Sr2MgSb2 in Cmc21
functional: r2SCAN+rVV10
net spin moment: 0.00 Bohr magnetons per atom

Sr24NbV15O64 in R3m, No. 160
functional: DFT-r2SCAN
net spin moment: 0.00 Bohr magnetons per atom

Tl2CaSe2 in Ibam, No. 72
functional: r2SCAN+rVV10
net spin moment: 0.00 Bohr magnetons per atom

Ca2MgZn in Cmcm
functional: DFT-r2SCAN
net spin moment: 0.00 Bohr magnetons per atom

HfFeSi in Pnma, No. 62
functional: DFT-r2SCAN
net spin moment: 0.67 Bohr magnetons per atom

Co2Ni in I4/mmm
functional: DFT-r2SCAN
net spin moment: 1.48 Bohr magnetons per atom

Ni3Cu2Al in P4mm
functional: DFT-r2SCAN
remark: the magnetic order is undecided
net spin moment: 0.00 Bohr magnetons per atom

alpha-BaZn2As2 in Pnma, No. 62
functional: r2SCAN+rVV10
net spin moment: 0.00 Bohr magnetons per atom

In2Ti2O7 in C2/m
functional: r2SCAN+rVV10
net spin moment: 0.00 Bohr magnetons per atom

CuMg7(O2)8 in P-1, No. 2
functional: DFT-r2SCAN
remark: the magnetic order is undecided
net spin moment: 0.04 Bohr magnetons per atom

Bi7Cu16VO32 in C2
functional: r2SCAN+U
remark: the magnetic order is undecided
net spin moment: 0.11 Bohr magnetons per atom

DyVO3 in Pnma, No. 62
functional: r2SCAN+U
remark: 4f moments left out
net spin moment: 0.00 Bohr magnetons per atom